Simulation summary

At the harmonic transition-state theory on rev-vdW-DF2 level, Ti(HBr)(NH)(a) → Ti(NH)(a) + HBr(a), TiN(100), N/Ti termination (remark: this method missed its lab check on barriers; freeing the products takes more than this barrier; a reactant or product has no intact minimum) shows a log10 of the forward rate constant in s⁻¹ at 200 °C of 8.8, a log10 of the forward rate constant in s⁻¹ at 300 °C of 9.6 and a log10 of the forward rate constant in s⁻¹ at 400 °C of 10.2. At the harmonic transition-state theory on RPBE//rev-vdW-DF2 level, the reaction Ti(N(CH3)2)Cl* → Ti(N(CH3)2)* + Cl* on Si-terminated C54-TiSi2(111) shows a log10 of the forward rate constant in s⁻¹ at 200 °C of 7.5, a log10 of the forward rate constant in s⁻¹ at 300 °C of 8.5, a log10 of the forward rate constant in s⁻¹ at 400 °C of 9.3 and a log10 of the reverse rate coefficient in s⁻¹ per surface site at 300 °C, for unit coverages of the reacting species of 11.4. At the harmonic transition-state theory on r2SCAN+rVV10//rev-vdW-DF2 level, the reaction CHOH* → COH* + H* on Si-terminated IrSi(011) (axes b < a < c) (remark: the same calculation in rev-vdW-DF2 missed its lab check on barriers) shows a log10 of the forward rate constant in s⁻¹ at 200 °C of 1.4, a log10 of the forward rate constant in s⁻¹ at 300 °C of 3.5, a log10 of the forward rate constant in s⁻¹ at 400 °C of 4.9 and a log10 of the reverse rate coefficient in s⁻¹ per surface site at 300 °C, for unit coverages of the reacting species of 3.7. According to harmonic transition-state theory on optB88-vdW//rev-vdW-DF2, CH₂CHCH* dissociation to CH₂CCH* + H* on the RhAl(110) surface exposing both Al and Rh (remark: the same calculation in rev-vdW-DF2 missed its lab check on barriers) has a log10 of the forward rate constant in s⁻¹ at 200 °C of 4.9, a log10 of the forward rate constant in s⁻¹ at 300 °C of 6.3, a log10 of the forward rate constant in s⁻¹ at 400 °C of 7.3 and a log10 of the reverse rate coefficient in s⁻¹ per surface site at 300 °C, for unit coverages of the reacting species of 2.3.